Simulation summary

- monoclinic Ca2Os2Si2C [C2/m]: DFT-r2SCAN electronic density of states near the Fermi level (within about 0.4 eV) 0.338 states/eV per atom, highest zone-center phonon frequency of the computed cell 917.7 cm-1
- monoclinic Sc2SbS [C2/m]: MS1 electronic density of states near the Fermi level (within about 0.4 eV) 0.433 states/eV per atom
- tetragonal Nb2Te [P4/nmm]: r2SCAN+D3(BJ) electronic density of states near the Fermi level (within about 0.4 eV) 0.604 states/eV per atom, highest zone-center phonon frequency of the computed cell 244.7 cm-1
- monoclinic TiNiPt3 [Cm]: r2SCAN+rVV10 electronic density of states near the Fermi level (within about 0.4 eV) 1.133 states/eV per atom, enthalpy of mixing ΔH_mix from the I4/m end members TiNi4 and TiPt4 -43.37 meV per atom
- tetragonal RuCo2NiSi8 [P4/mmm], +3% biaxial strain in the (001) plane, other dimensions held: DFT-HSE06 electronic density of states near the Fermi level (within about 0.4 eV) 0.287 states/eV per atom
- tetragonal TaV [P4/nmm], 4 + 4 superlattice: DFT-PBEsol electronic density of states near the Fermi level (within about 0.4 eV) 1.396 states/eV per atom
- monoclinic AuZn2 [C2/m]: WC electronic density of states near the Fermi level (within about 0.4 eV) 0.240 states/eV per atom
- orthorhombic TaNbAu3 [Cmcm]: r2SCAN+SOC electronic density of states near the Fermi level (within about 0.4 eV) 0.643 states/eV per atom
- orthorhombic BaNbO3 [Cmmm], on the lattice of SrNbO3: rSCAN electronic density of states near the Fermi level (within about 0.4 eV) 0.234 states/eV per atom
- tetragonal ordered Hf0.5Zr2.5Rh2Cu [I4mm], +3% biaxial strain in the (110) plane: r2SCAN+SOC electronic density of states near the Fermi level (within about 0.4 eV) 0.832 states/eV per atom, strain-induced change in total energy 11.04 meV per atom, mean in-plane normal stress in the tension-positive convention 2.985 GPa
- Pt4S3Se5 [P3m1]: rev-vdW-DF2 electronic density of states near the Fermi level (within about 0.4 eV) 0.208 states/eV per atom
- tetragonal VTaNbC3 [P4mm]: DFT-HSE06 electronic density of states near the Fermi level (within about 0.4 eV) 0.324 states/eV per atom